First-principles data

| Compound | Space group | System | Theory | Formation energy [eV/atom] | experiment |
|---|---|---|---|---|---|
| tetragonal Ba1 Nb3 O9 Rb1 Ta2 | P4mm, tetragonal | - | r²SCAN | -2.73 | - |
| rhombohedral In1 Na1 S3 Zn1 | R3m, rhombohedral | - | r²SCAN | -1.05 | - |
| Cd3ZnTe4 | I-42m | - | HSE06+D3 | -0.48 | - |
| cubic nickel disilicide | Fm3̄m, cubic | - | r²SCAN | -0.35 | formation enthalpy -20.7 kcal/mol (CaF2 type) |
| LiInS2 | I41/amd | - | r²SCAN | -1.06 | - |
| orthorhombic Ir18 Mo16 Ru19 Zn27 | Amm2, orthorhombic | - | r²SCAN | -0.20 | - |
| monoclinic As1 Cs2 Li1 Se3 W1 | Cc, monoclinic | - | r²SCAN | -0.94 | - |
| hexagonal Al1 K1 Ni2 O6 | P6₃/m, hexagonal | - | r²SCAN+U | -1.68 | - |
| monoclinic Cl5 Pu1 | C2/c, monoclinic | - | r²SCAN+rVV10 | -1.72 | - |
| orthorhombic O6 Re2 Ti1 | Pbcn, orthorhombic | - | r²SCAN+U | -2.18 | - |
| orthorhombic Cu1 K1 S3 Zr1 | Cmcm, orthorhombic | - | r²SCAN | -1.49 | - |
| rhombohedral B6 Ga1 | R3̄m, rhombohedral | - | r²SCAN | 0.14 | - |
| tetragonal Ba1 Ga1 Li1 Mg1 N4 Si1 | P4₂, tetragonal | - | r²SCAN+rVV10 | -1.06 | - |
| Ti5B6 | Cmmm | - | PBEsol | -0.95 | - |
| cubic Cu2 Mg3 | P4₁32, cubic | - | LDA | -0.05 | - |
| Ba35PtO36 | Amm2 | - | r²SCAN | -2.68 | - |
| orthorhombic Ga1 Sn2 Y1 | Cmcm, orthorhombic | - | r²SCAN | -0.42 | - |
| tetragonal Cs1 Ir4 La1 Si4 | P4/nmm, tetragonal | - | r²SCAN | -0.81 | - |
| Cs2RbLi2Te2 | P4/nmm | - | r²SCAN+rVV10 | -1.06 | - |
| rhombohedral F9 Nb1 Se1 | R3, rhombohedral | - | r²SCAN+rVV10 | -2.68 | - |
| Al3F11 | P21/c | - | r²SCAN | -3.33 | - |
| WBSe3 | R3m | - | HSEsol | -0.50 | - |
| tetragonal Nb5 S4 Si2 | I4/mcm, tetragonal | - | r²SCAN | -0.81 | - |
| orthorhombic La3 Ru1 | Pnma, orthorhombic | - | r²SCAN | -0.25 | - |
| triclinic Al7 Ir1 O48 W12 | P1, triclinic | - | r²SCAN | -2.42 | - |
| rhombohedral Mg1 Mn1 O3 | R3c, rhombohedral | - | HSE06 | -2.10 | - |
| monoclinic Cs1 Sc21 Te32 | C2/m, monoclinic | - | r²SCAN+rVV10 | -1.38 | - |
| hexagonal La1 Zr35 | P6̄m2, hexagonal | - | PBEsol | 0.02 | - |
| rhombohedral Al16 As31 Ga15 Ge2 | R3m, rhombohedral | without spin polarization | r²SCANh | -0.53 | - |
| cubic B1 Pt12 Sc4 | Im3̄m, cubic | - | r²SCAN | -1.11 | - |
| orthorhombic Hf1 Mn2 Pt3 Sb3 | Imm2, orthorhombic | - | r²SCAN | -0.75 | - |
| trigonal B18 Nb4 Pt6 Ti5 | P3̄m1, trigonal | - | r²SCAN | -0.79 | - |